BP containing 10^18.87 Be atoms/cm³, grown at 1100 °C and anion richness 0.33 (0 = anion-poor, 1 = anion-rich) by VASP (PBEsol with hybrid band edges) (remark: in holes, at the solubility limit) → log₁₀(doping limit/cm⁻³) 18.90
SnS containing 10^19.7 Na atoms/cm³, grown at 500 °C and anion richness 1 (0 = anion-poor, 1 = anion-rich) by VASP (PBEsol with hybrid band edges) → log₁₀ of the valence-band hole concentration in cm⁻³ 19.72, acceptor depth 0.00140 eV, log10 of the compensating charge concentration in cm⁻³ 13.84, μ − μ_sat -0.197 eV
1-µm-thick Ga4AsP3 layer doped at 1 × 10¹⁵ cm⁻³ by VASP (mBJ) (remark: an upper limit) → tunneling current density at breakdown (log10) -20 A/cm²
delta-aluminum oxyhydroxide (space group Pmn21, No. 31) by HSE → calculated Eg 7.9 eV